Simulation summary

Crystal & Symmetry & System & Theory & Remark & Magnetic moment [μB/atom] & measured \\
\hline
rutile O2V & - & +3% strain applied along the [100] axis & DFT (PBEsol) & - & 0.33 & - \\
monoclinic FeLiO8S2 & C2/m, No. 12 & +1.5% (100) biaxial strain & DFT (PBE) & - & 0.42 & - \\
K2Fe2Ta4O13 & C2/m & - & PBE+U & - & 0.38 & - \\
cubic KMo2O4 & Fd-3m, No. 227 & - & DFT-LDA & not the ground state & 0.23 & - \\
tetragonal C2Sc3Tl2V3 & P-4m2, No. 115 & (110) biaxial strain, ε_∥ = +1%, ε_⊥ = 0 & DFT (PBE) & - & 0.31 & - \\
monoclinic MnO5Se & C2/c, No. 15 & - & r2SCAN meta-GGA & - & 0.43 & - \\
hexagonal MoReS2Se2 & P-6m2, No. 187 & - & PBE+D3(BJ) & - & 0.08 & - \\
cubic CrO6SnSr2 & Fm-3m, No. 225 & - & r2SCAN meta-GGA & - & 0.20 & - \\
L10 FeNi & P4/mmm, No. 123 & (001) biaxial strain, ε_∥ = +1%, ε_⊥ = 0 & WC & - & 1.64 & unstrained Fe0.5Ni0.5 (alloy, Fm-3m): saturation moment per atom 1.56 μB (single crystal, 300 K, disordered, volume magnetization) \\
monoclinic Al18Co4Ni3V & Cm, No. 8 & - & DFT (PBE) & - & 0.00 & - \\
monoclinic HfN4Nb2V & P2/m, No. 10 & - & DFT (PBEsol) & - & 0.07 & - \\
BrClCo & - & nanosheet & r2SCAN meta-GGA & - & 1.00 & - \\
BiClFe2 & - & nanosheet & HSE06 hybrid DFT & - & 1.50 & - \\
tetragonal Al2Co3Mn3 & P-4m2, No. 115 & - & DFT (PBEsol) & - & 1.21 & - \\
hexagonal In2MnO6Ti & P-6m2, No. 187 & - & DFT-LDA & - & 0.35 & - \\
trigonal F6SrTlV & P-31c, No. 163 & - & r2SCAN meta-GGA & - & 0.22 & - \\